Relaxed structures from a DFT study of a free-standing (100) film of 8 cation layers cut from tetragonal (P42/nmc) HfO2; indexed on a 3.6 × 3.6 × 5.2 Å cell, with 1 × (O replaced by 2 F) on each face per 37 Å² cell

They can include metastable forms, forms that only their symmetry keeps from distorting, and reference structures, such as a clean host or a free molecule. Many lattices were held, and may come from another functional. Learned potentials proposed many of the starting structures, and made any amorphous part.

A film (4 F, 16 Hf and 30 O atoms), relaxed in r2SCAN+rVV10:
50
Lattice="5.1571 0 0 0 7.1306 0 0 0 30.1" pbc="T T F"
F 2.585 3.784 7.001
O 1.05 1.674 8.697
F 3.99 5.864 8.72
O 3.527 1.688 8.801
Hf 2.218 3.35 8.822
O 1.4 5.306 9.006
Hf 2.265 0.021 9.109
Hf 4.828 1.77 10.322
O 3.545 3.737 10.385
O 0.929 3.412 10.632
Hf 5.088 5.289 10.559
O 0.871 0.084 10.655
O 3.476 7.121 10.713
O 1.433 5.333 12.238
O 4.138 1.956 12.282
Hf 2.552 3.548 12.377
O 4.028 5.273 12.397
Hf 2.476 7.086 12.502
O 1.602 1.758 12.599
O 3.62 0.047 14.148
Hf 0.001 1.802 14.072
O 1.047 3.622 14.1
Hf 5.106 5.33 14.14
O 3.623 3.527 14.183
O 1.02 7.067 14.201
O 1.556 1.845 15.9
O 4.11 5.384 15.918
O 4.114 1.734 15.953
Hf 2.628 3.582 15.96
O 1.529 5.289 16
Hf 2.575 7.109 16.028
O 0.973 0.023 17.501
Hf 0.101 1.826 17.599
O 3.705 3.639 17.704
Hf 0.024 5.363 17.723
O 3.594 6.954 17.819
O 1.143 3.578 17.862
O 1.705 1.696 19.445
O 4.257 1.789 19.387
Hf 2.644 3.623 19.541
O 1.646 5.5 19.469
O 4.187 5.175 19.715
Hf 2.905 0.01 19.778
Hf 0.311 1.759 20.991
O 1.175 3.606 21.094
O 4.206 0.093 21.3
Hf 0.357 5.562 21.278
O 1.525 0.107 21.403
F 3.742 3.046 21.379
F 5.145 5.127 23.099

A film (4 F, 16 Hf and 30 O atoms), relaxed in r2SCAN+rVV10:
50
Lattice="5.1571 0 0 0 7.1306 0 0 0 30.2" pbc="T T F"
F 2.671 3.818 7.019
O 1.178 1.636 8.774
O 3.69 1.654 8.756
Hf 2.403 3.29 8.833
O 1.638 5.285 9.136
F 4.193 6.008 9.079
Hf 2.39 0.059 9.254
Hf 4.942 1.756 10.387
O 3.803 3.674 10.353
O 1.214 3.305 10.678
Hf 0.189 5.145 10.697
O 0.911 0.026 10.818
O 3.386 0.447 10.921
Hf 2.759 3.488 12.337
O 4.06 5.416 12.336
O 4.463 2.245 12.409
O 1.458 5.166 12.389
Hf 2.432 6.982 12.616
O 1.84 1.802 12.901
O 3.647 0.05 14.242
O 3.364 3.863 14.219
O 0.995 7.014 14.174
Hf 0.079 1.764 14.25
Hf 4.992 5.28 14.296
O 0.849 3.605 14.567
Hf 2.583 0.019 16.016
O 1.447 1.683 16.048
O 4.022 1.964 15.986
Hf 2.46 3.614 16.104
O 4.022 5.334 16.095
O 1.45 5.497 16.154
O 0.881 3.593 17.541
O 3.636 0.077 17.724
Hf 5.078 1.838 17.796
Hf 5.126 5.383 17.869
O 1.018 0.057 18.013
O 3.575 3.628 17.99
Hf 2.482 0.05 19.508
O 1.523 2.004 19.494
O 1.539 5.21 19.499
O 4.076 1.586 19.722
O 4.085 5.724 19.823
Hf 2.801 3.6 19.897
O 1.284 0.047 21.188
Hf 0.279 1.918 21.265
O 4.231 3.623 21.266
Hf 0.337 5.258 21.366
O 1.525 3.578 21.575
F 4.218 1.056 22.482
F 5.092 5.608 23.181
